[DFT-PBEsol] cobalt disilicide (Fm-3m, cubic), random distribution of interstitial carbon, 2.9 per 100 lattice sites, begun near sites of Co, with those atoms pushed between the sites instead: density = 5.11 g/cm³, volume change from the perfect crystal with as many sites (uncertain by 0.5 points or more) = 0.5 %